Computed values

When cubic MoNb in Pm-3m (in the WMo lattice) is calculated with DFT (PBE), the density of states within about 0.2 eV of the Fermi level is 0.552 states/eV per atom, the mean Fermi velocity is 8.851 10⁵ m/s, the shear modulus (Hill average) is 99.14 GPa, the Young's modulus (Hill average) is 264.6 GPa, the elastic constant C11 is 453.1 GPa and the elastic constant C12 is 172.7 GPa.

We ran revPBE on monoclinic Mo4Nb3 in C2/m and found that its density of states within about 0.2 eV of the Fermi level is 0.537 states/eV per atom.

When monoclinic Cu5Ni3Pt2 in C2/m (-1.5% axial strain in the [100] direction) is calculated with DFT (PBE) (remark: doubtful), the density of states within about 0.2 eV of the Fermi level is 0.645 states/eV per atom.

We ran DFT (PBE) on hcp scandium in P6_3/mmc (at p = 3 GPa) and found that its density of states within about 0.2 eV of the Fermi level is 1.914 states/eV per atom and its mean Fermi velocity is 2.443 10⁵ m/s.

We ran revTPSS on tetragonal ZrFe2BaO6 in P4/mmm and found that its density of states within about 0.2 eV of the Fermi level is 0.493 states/eV per atom, its spin polarisation near the Fermi level is -60.89 % and its largest spin moment on one atom is 2.293 μB.

When HfNb2N3 in P-3m1 is calculated with optB88-vdW, the density of states within about 0.2 eV of the Fermi level is 0.437 states/eV per atom.

We ran DFT (PBEsol) on cubic Nb4CN3 in Pm-3m (remark: doubtful) and found that its density of states within about 0.2 eV of the Fermi level is 0.500 states/eV per atom.

We ran DFT (PBEsol) on IrPt2NiGe2 in P-4m2 and found that its density of states within about 0.2 eV of the Fermi level is 0.385 states/eV per atom.